Compound & Case & Method & Remark & Gallium 2p core-electron binding energy minus its value at the same site in the defect-free lattice [eV] & Ga 2p core-level binding energy shift relative to the average over Ga sites in the perfect crystal [eV] \\
\hline
monoclinic gallium sesquioxide & complex of S at the O position and Zn at the Ga position, charge -1, on the O site with 3 Ga at 1.84 to 1.94 Å and the Ga site with 4 O at 1.84 to 1.87 Å, atom: Ga with 5 O at 1.94 to 2.13 Å and 1 S at 2.25 Å, 2.3 Å from the defect & PBEsol ΔSCF on r²SCAN geometries & such values missed their lab check, which had only other elements & -0.38 & -0.44 \\